Simulation summary

1. Rb6MnO4 (P63mc): GGA-PBEsol (remark: not the ground state) density 4.423 g/cm³, mean distance to the nearest neighbour 2.415 Å, lattice constant a 8.970 Å, lattice constant c 6.808 Å, mean distance from the Rb site to its 3 nearest neighbours 2.869 Å
2. ZrSiC2 (P63mc): r²SCAN formation energy -0.14 eV/atom
3. AgFe$_{4}$Mn$_{3}$O$_{12}$ (C2/m, No. 12): PBE+U formation energy -1.56 eV/atom
4. Sn$_{2}$MgO$_{5}$ (Cmcm, No. 63): GGA-PBE density 5.251 g/cm³, mean distance to the nearest neighbour 2.041 Å, lattice constant a 3.994 Å, lattice constant b 10.48 Å, lattice constant c 10.33 Å, mean distance from the Sn site to its 6 nearest neighbours 2.108 Å